DFT results

Crystal & Case & Functional & Remark & Doping energy per Al atom with corundum Al2O3 and HF as reservoirs, forming monoclinic HfO$_{2}$ and H$_{2}$O [eV per Al] & Doping-induced change in the vacuum level difference (dopant-side surface minus opposite surface) [eV] \\
\hline
a free-standing (100) film of 6 cation layers cut from polar orthorhombic (Pca21) HfO2 & polar axis c, 1×2 cell, bare, doped with 1 Al for Hf and 1 F for O per 51 Å² cell, dopants in the outermost cation layer & r²SCAN+rVV10 & not checked against measurements & -1.640 & 0.76 \\